At the MS1 level, Zn<sub>5</sub>Pb<sub>2</sub>S<sub>7</sub> (R3m, #160) shows a theoretical VBM–CBM gap of 0.3 eV.